DFT results

vdW-DF-cx gives Tb₂PbO in P4/nmm (remark: 4f levels left out) a theoretical band gap of 0.0 eV.
G0W0 with spin-orbit coupling gives CaMg₂As₂ in P3̄m1 a theoretical band gap of 2.4 eV.
GW (G₀W₀@r²SCAN) gives Sb₂O₂(SO₄) in C2/c (start: r²SCAN) a theoretical band gap of 5.5 eV.
DD-r²SCANH with spin-orbit coupling gives Ag2GaBS4 in I-4 a theoretical band gap of 3.1 eV.
DFT-HSE06 predicts that K₃Sb₂Cl₉ in Pnma has a theoretical band gap of 3.6 eV.
DFT-HSE06 predicts that MgInGaTe₄ in I4̄ has a theoretical band gap of 2.1 eV.
DFT-HSE06 predicts that kesterite Cu₂BeSnS₄ has a theoretical band gap of 1.9 eV.
HSE06+D3 predicts that CdIn2GeP4 in I-42m has a theoretical band gap of 1.8 eV.
DFT-HSE06 gives Sr₃Ga₂O₆ in R3̄m a theoretical band gap of 4.4 eV.
r²SCAN+U predicts that TlSbF₆ in R3̄m has a theoretical band gap of 4.9 eV.
DFT-HSE06 predicts that YBO3 in Cmcm has a theoretical band gap of 7.1 eV.
DFT-HSE06 predicts that Cu₂MgO₄ in I4₁/a has a theoretical band gap of 2.2 eV.
GW (G₀W₀@r²SCAN) gives ScTaO₄ in P2₁/c (start: r²SCAN) a theoretical band gap of 5.9 eV.
DFT-PBEsol gives Ti₃V₂Si₃ in P6₃/mcm a theoretical band gap of 0.0 eV.
PBE0 gives ZnInAlO4 in Cmcm a theoretical band gap of 4.1 eV.
DFT-HSE06 gives CaPdO₂ in C2/m a theoretical band gap of 2.7 eV.